Computed values

Formula; System; Functional; Remark; Result
one O2 molecule on free-standing graphene with a six-atom hole (one ring); in its physisorption well; RPBE-D3(0) on r²SCAN+rVV10 geometries; the molecule can also react with the sheet; "net spin moment 2 μB; size of the largest atomic moment that opposes the main one (in its PAW sphere) 0.52 μB; size of the largest atomic moment (in its PAW sphere) 0.82 μB"
C-on-Si substitution near the interface of a nitrided SiO2 layer on 4H-SiC(11-20); 0.9 Å into the 4H-SiC from interface 1, at a site bonded to 1 C + 2 N + 1 O; hybrid DFT (HSE06); one site in one model; "net spin moment (charge state 0) 0.00 μB; length of the C atom's shortest bond, to O (charge state 0) 1.414 Å; intrinsic atomic orbital (IAO) charge of the C atom (charge state 0) 0.47 e"
N vacancy near the pseudomorphic Al0.5Ga0.5N/GaN(0001) interface; GaN side of interface 2, the N-face (000-1) of GaN facing Al0.5Ga0.5N, 3.6 Å in, 4 Ga neighbours; hybrid DFT (HSE06); one site in one model; "net spin moment (charge state +1) 0.00 μB; shortest distance across the vacancy, Ga-Ga (charge state +1) 3.19 Å"
near-interfacial V_O in an amorphous La2O3/SiO2 bilayer, both layers amorphous; a-SiO2 side, 3.3 Å from interface 1, site with 2 Si nearest neighbors; hybrid DFT (HSE06); one site in one model; "net spin moment (charge state -1) 1 μB; shortest distance across the vacancy, Si-Si (charge state -1) 2.45 Å; largest Hirshfeld spin of one atom, on Si (charge state -1) 0.52 μB"
an O vacancy with added NH near the interface of amorphous SiO2 on amorphous InGaZnO4 (model 2); 1.3 Å into the amorphous InGaZnO4 from interface 2; hybrid DFT (HSE06); "one site in one model; the passivant doesn't stay bonded at the defect; the defect moves or rebonds away from this site"; "net spin moment (charge state +5) 1 μB; largest Hirshfeld spin of one atom, on N (charge state +5) 0.53 μB"
S_O near the a-HfO2/monolayer MoS2 interface; a-HfO2 side, 5.5 Å from interface 2, site with 3 Hf nearest neighbors; HSE06+D3(BJ); one site in one model; "net spin moment (charge state 0) 0.00 μB; length of the S atom's shortest bond, to Hf (charge state 0) 2.503 Å; intrinsic atomic orbital (IAO) charge of the S atom (charge state 0) -0.50 e"
Ga vacancy point defect near the junction of GaN(0001) and Al0.25Ga0.75N lattice-coherent with it in the plane; in Al0.25Ga0.75N, 3.5 Å from interface 2 (GaN (000-1), N face, against Al0.25Ga0.75N), 4 N neighbours; hybrid DFT (HSE06); "one site in one model; a broken-symmetry spin state"; "net spin moment (charge state +1) 0.00 μB; shortest distance across the vacancy, N-N (charge state +1) 3.58 Å; largest Hirshfeld spin of one atom, on N (charge state +1) -0.75 μB"
substitutional gallium (Ga_Hf) near the interface in an amorphous HfO2-on-InGa3Zn2O8 stack, both layers amorphous; a-HfO2 side, 0.5 Å from interface 1, site with 6 O nearest neighbors; hybrid DFT (HSE06); one site in one model; "net spin moment (charge state 0) 1 μB; length of the Ga atom's shortest bond, to O (charge state 0) 1.825 Å; intrinsic atomic orbital (IAO) charge of the Ga atom (charge state 0) 1.10 e; largest Hirshfeld spin of one atom, on O (charge state 0) 0.78 μB"
N substituting for the Ge atom at a dangling-bond site (three Ge back bonds) near the GeO2/Ge(001) interface; in the germanium, 1.5 Å away from interface 2; hybrid DFT (HSE06); one site in one model; "net spin moment (charge state -2) 0.00 μB; length of the N atom's shortest bond, to Ge (charge state -2) 1.846 Å; intrinsic atomic orbital (IAO) charge of the N atom (charge state -2) -0.93 e"
interstitial hydrogen near the interface of SiO2 with Si0.75Ge0.25(110) pseudomorphically strained to Si; 4.3 Å from interface 1 in a-SiO2, bonded to 1 Si for q = +1 and to 1 Si for q = -1; hybrid DFT (HSE06); one site in one model; "net spin moment (charge state 0) 1 μB; intrinsic atomic orbital (IAO) charge of the H atom (charge state 0) 0.02 e; largest Hirshfeld spin of one atom, on H (charge state 0) 0.80 μB"
O vacancy plus N close to the interface between Al2O3 and the (0001) face of Al0.25Ga0.75N; 0.8 Å from the Ga-face Al0.25Ga0.75N (0001) interface (interface 1) into the amorphous Al2O3; hybrid DFT (HSE06); one site in one model; "net spin moment (charge state -1) 0.00 μB; length of the N atom's shortest bond, to Al (charge state -1) 1.782 Å; intrinsic atomic orbital (IAO) charge of the N atom (charge state -1) -1.08 e"
missing oxygen atom with 2 added fluorine atoms near the interface of SiO2 with the polar faces of Al0.25Ga0.75N; Al0.25Ga0.75N(0001) metal face/a-SiO2 interface 1, 1.0 Å into the SiO2; hybrid DFT (HSE06); one site in one model; net spin moment (charge state 0) 0.00 μB
interstitial hydrogen near the interface of SiO2 with Si0.5Ge0.5(001) pseudomorphically strained to Si; Si0.5Ge0.5 side of interface 2, 4.0 Å in, coordinated by 2 Si when charged +1 and by 1 Si when charged -1; hybrid DFT (HSE06); one site in one model; "net spin moment (charge state -1) 0.00 μB; length of the H atom's shortest bond, to Si (charge state -1) 1.588 Å; intrinsic atomic orbital (IAO) charge of the H atom (charge state -1) -0.21 e"
Sn on Ga's site near the interface of amorphous HfO2 on amorphous InGaZnO4; 1.1 Å into the amorphous InGaZnO4 from interface 1, at a site bonded to 5 O; hybrid DFT (HSE06); one site in one model; "net spin moment (charge state +1) 0.00 μB; length of the Sn atom's shortest bond, to O (charge state +1) 1.931 Å; intrinsic atomic orbital (IAO) charge of the Sn atom (charge state +1) 1.71 e"
Hf_Si close to the Si4O5N2–Si(001) interface; distance to interface 2 = 1.7 Å, in a-Si4O5N2, nearest neighbors 1 × N, 3 × O; hybrid DFT (HSE06); one site in one model; "net spin moment (charge state 0) 0.00 μB; length of the Hf atom's shortest bond, to O (charge state 0) 1.888 Å; intrinsic atomic orbital (IAO) charge of the Hf atom (charge state 0) 1.57 e"
C on O's site with added H near the interface of amorphous Al2O3 on amorphous InGa3Zn2O8; 1.0 Å into the amorphous InGa3Zn2O8 from interface 1; hybrid DFT (HSE06); one site in one model; net spin moment (charge state -1) 0.00 μB